First-principles data

Task: estimate the PBEsol result for Al<sub>4</sub>InGaP<sub>4</sub>As<sub>2</sub> in Cm.
Answer: mean electron mass 0.33 electron masses

Q: What does SG4 give for a Zr-for-Nb substitution (site 1 of 2) in TaNb<sub>2</sub>N<sub>3</sub> in P-3m1 (1/16 substitution)?
A: The substitution energy is -1.1 eV.

Q: What does PBEsol give for a Na-for-Cs substitution in CsK<sub>2</sub>Au<sub>3</sub>Sb<sub>2</sub> in R-3m (1/4 substitution)?
A: The calculated widest gap near the Fermi level is 0.857 eV and the calculated gap between filled and empty levels is 0.857 eV.

Task: estimate the PBEsol result for manganese monoboride in I4<sub>1</sub>/amd.
Answer: density of states within about 0.4 eV of the Fermi level 0.751 states/eV per atom, spin polarisation near the Fermi level 26.63 % and largest spin moment on one atom 1.478 μB

Q: What does r²SCAN+SOC give for the BaLa<sub>2</sub>Pt(11-20) surface in R-3m (10.6 Å thick layer)?
A: The surface energy is 0.7 J/m².

Task: estimate the rVV10 result for MgFeIr<sub>2</sub> in Fm-3m.
Answer: bulk modulus 187 GPa

Task: estimate the optB88-vdW result for the Sc<sub>2</sub>In<sub>2</sub>GaN<sub>5</sub>(0 1 0) surface in Immm (4.6 Å thick layer) (remark: doubtful: it includes the strain energy of another functional's geometry).
Answer: surface energy 1.0 J/m²

Task: estimate the PBEsol result for Zr<sub>3</sub>VN<sub>4</sub> in Pm-3m (remark: not the ground state).
Answer: density of states within about 0.4 eV of the Fermi level 0.466 states/eV per atom, spin polarisation near the Fermi level 27.19 %, largest spin moment on one atom 1.487 μB and energy of mixing from ZrN and VN in the Fm-3m structure 86.44 meV/atom

Q: What does HSE06 give for a Nb-for-Si substitution (site 2 of 4) in silicon dioxide in P1 (25% Nb substitution)?
A: The calculated widest gap near the Fermi level is 3.460 eV, the calculated gap between filled and empty levels is 2.827 eV and the net spin moment of the cell is 1 μB.
When undoped SiO2 (amorphous, fused silica) is measured, the band gap is 9.0 eV (298 K).

Q: What does r²SCAN give for the Co<sub>8</sub>Sn(1 0 0) surface in I4/mmm (11.3 Å thick layer)?
A: The density of states within about 0.2 eV of the Fermi level is 0.693 states/eV per atom, the spin polarisation near the Fermi level is -52.68 % and the largest spin moment on one atom is 2.085 μB.

Q: What does LDA give for a neutral missing Ge atom in LaGeI in P-3m1 (supercell size: 24 atoms) (remark: doubtful)?
A: The density of states within about 0.4 eV of the Fermi level is 0.322 states/eV per atom.

Task: estimate the r²SCAN result for Ni2ZnSnPb3 in Cm.
Answer: density of states within about 0.4 eV of the Fermi level 0.412 states/eV per atom and energy of mixing from Ni2ZnSn4 and Ni2ZnPb4 in the R-3m structure 2.019 meV/atom

Q: What does WC give for a Sn-for-In substitution in La<sub>2</sub>ScInO<sub>6</sub> in P2<sub>1</sub>/c (1/4 substitution) (remark: doubtful: it includes the strain energy of another functional's geometry)?
A: The substitution energy is 1.4 eV.

Q: What does HSE06 give for a Cd-for-Zn substitution (site 2 of 4) in Hg<sub>2</sub>Zn<sub>4</sub>S<sub>3</sub>Se<sub>3</sub> in P1 (1/8 substitution) (remark: doubtful: it includes the strain energy of another functional's geometry)?
A: The substitution energy is 0.3 eV.

Task: estimate the r²SCAN+rVV10 result for PbBi2TeSe3 in P2/m.
Answer: mean electron mass 0.15 electron masses

Q: What does optB88-vdW give for a (100) film of BaZn2Sb2 (about 13 Å thick (on the ordered crystal's own axes), with Cu for the outermost Zn) (remark: doubtful)?
A: The density of states within about 0.2 eV of the Fermi level is 0.280 states/eV per atom.